Calculated properties

1. CrCaOTe [Pmn2_1]: HISS (remark: doubtful: it relaxed to a cell whose proportions differ from the given one's by over 8%) computed band gap 0.5 eV
2. ZnCaRb2F6 [Fm-3m]: AM05 computed band gap 5.6 eV